Computed values

According to binary-encounter-Bethe (BEB) theory on G0W0 levels//ωB97X-D3(BJ), gaseous Mo(O)EtCl (name: chloro(ethyl)oxomolybdenum) (remark: not checked against measurements; a ground state's spin is unsure) has an electron-impact ionization rate coefficient (Maxwellian electrons, kT = 2 eV) of 7e-16 m³/s, an electron-impact ionization rate coefficient (Maxwellian electrons, kT = 3 eV) of 4.5e-15 m³/s, an electron-impact ionization rate coefficient (Maxwellian electrons, kT = 5 eV) of 2.5e-14 m³/s and an electron-impact ionization rate coefficient (Maxwellian electrons, kT = 10 eV) of 1.2e-13 m³/s.
According to PBEsol on HSE06 geometries, an Ir-for-Zr substitution in monoclinic ZrO2 (charge +1, spin 1, about C1 symmetry, nucleus: Zr with 7 O at 2.04 to 2.27 Å, 3.21 Å from the atom with the most spin) (remark: hardly checked against measurements for such a metal; the ground state is unsure; the isotropic part is numerically unsure by about 3 MHz; the isotropic part lacks core polarization) has an isotropic ⁹¹Zr hyperfine coupling a of -11.7 MHz.
According to HISS, O vacancy in amorphous In–Ga–Zn–O with a cation ratio In:Ga:Zn of 1:3:6 (site-averaged) (remark: a learned potential made the glass; not checked against measurements; some of its traps are shallow in r2SCAN, and may ionise in a larger cell) has a transition level below conduction band (+2/0) of 0.35 eV and a transition level below conduction band (+2/0, after any downhill hop at each charge) of 0.27 eV.
At the harmonic transition-state theory on optB88-vdW//rev-vdW-DF2 level, MoF5* dissociation to MoF4* + F* on H/Mo(110) with 10.7 H atoms/nm² (simulation cell of 1.12 nm² in the surface plane) (remark: the same calculation in rev-vdW-DF2 missed its lab check on clean surfaces' barriers; an adsorbed state may be short-lived; may be too fast, as any rise to the separated fragments isn't counted) shows a log10 of the forward rate constant in s⁻¹ (200 °C) of 10.5, a log10 of the forward rate constant in s⁻¹ (300 °C) of 10.8 and a log10 of the forward rate constant in s⁻¹ (400 °C) of 11.1.
According to rev-vdW-DF2, Ir(MeCp)(cod) adsorbed on Ir(111) precovered with 5.0 O per nm² (1.61 nm² cell, cod: 1,5-cyclooctadiene) (remark: this method missed its lab check on clean surfaces) has an adsorption energy (negative if bound) of -1.50 eV and a change in adsorption energy from the clean surface (positive if weaker) of -0.21 eV.
According to B3LYP-D4/C-PCM, the intermediate in aqueous ClO⁻ oxidation of the Si-Ge bond in the SiH(GeH3)2-GeH3 SiGe cluster model (3 further explicit waters, etchant at 1 mol/L, multistep oxidation; at this point: adduct) has a Si-Ge distance (bond to the leaving group) of 2.413 Å, a Si-O distance (new bond) of 1.972 Å and an angle between the new bond and the bond to the leaving group of 84 degrees.
According to LC-ωPBE-D3(BJ)/SMD//B3LYP-D4 with no outer waters and a literature proton hydration energy, the aqueous equilibrium [Ca(C2H6O7P2)(H2O)5] + H2O ⇌ [Ca(C2H5O7P2)(H2O)6]⁻ + H⁺ (ligand, in any protonation state: 1-hydroxyethane-1,1-diphosphonate) (remark: the same calculation in ωB97M-V/SMD missed its lab check; the method's mean absolute error on like measurements is 4.1 log units) has a pKa at 25 °C of 12.0.
At the harmonic transition-state theory on r2SCAN+rVV10//rev-vdW-DF2 level, the reaction SiH3CH3* → SiH2CH3* + H* on Si-terminated IrSi(011) (axes b < a < c) precovered with 2.5 CH2CHCH2 per nm² (simulation cell of 1.57 nm² in the surface plane) (remark: the same calculation in rev-vdW-DF2 missed its lab check on clean surfaces' barriers) shows a log10 of the forward rate constant in s⁻¹ (200 °C) of 9.4, a log10 of the forward rate constant in s⁻¹ (300 °C) of 9.7, a log10 of the forward rate constant in s⁻¹ (400 °C) of 9.9 and a log10 of the backward rate constant in s⁻¹ (300 °C, per site at unit coverages) of -9.1.
According to r2SCAN+rVV10, EtOH adsorbed on fluorinated α-Al2O3(0001), with 5.1 terminal F and 5.1 bridging F per nm² (0.73 intact molecules per nm²) (remark: a bond of the surface opens) has a shortest bond from adsorbate O to surface Al of 1.86 Å, a shortest hydrogen bond (O-H···F, from the adsorbate's H to the acceptor) of 1.67 Å, a largest change in C-O bond length on adsorption of 0.059 Å, a largest change in O-H bond length on adsorption of 0.017 Å and a largest change in C-H bond length on adsorption of -0.013 Å.
According to PBEsol on rescaled r2SCAN geometries, an additional S atom in a-WN (in one cell, at the highest saddle of the easiest endless path, with nearby atoms N 2.31, W 2.33, W 2.36, N 2.39, W 2.42, N 2.57, N 2.59, W 2.64, W 2.84 Å away, without zero-point energy) (remark: not checked against measurements; an unconverged hop may be higher; for H in metallic glasses such barriers are mostly above the measured ones; a learned potential made the glass) has an activation energy of permeation (per atom, from triplet S2 gas) of 2.95 eV and an activation energy of diffusion of 4.24 eV.
At the HSE06 on r2SCAN geometries level, an O atom (bonded to 3 In and 1 Ga; 2.74 Å from the defect) at an O vacancy (charge 0; the missing O was bonded to 2 In and 1 Ga; nearest metals In at 1.7 Å, In at 1.9 Å, Ga at 2.6 Å, Ga at 3.1 Å and Ga at 3.4 Å) in a-InGaZnO (In:Ga:Zn = 3:2:1) (remark: such values missed their lab check; a learned potential made the glass) shows a quadrupole coupling C_Q of ¹⁷O of -1.37 MHz.
At the HSE06 at r2SCAN's lattice level, a Cl-for-C substitution adjacent to a Sc-for-Si substitution in 4H-SiC (4H polytype, charge 0, Cs symmetry, atom: the defect's Cl, with 3 Si and 1 Sc as neighbours) shows a single-atom (Einstein) wavenumber (stiffest axis, with all other atoms held, 96-site cell, one k-point) of 304 cm-1.